First-principles data

With PBEsol, we obtain for silicon volume diffusion in crystalline fcc aluminum (remark: the same calculation in r2SCAN missed its lab check) an E(substitutional Si) − E(most stable Si state there) of 0.00 eV and a relative energy of the substitutional Si–vacancy pair on Al sites, referenced to the most stable Si state there of 0.71 eV.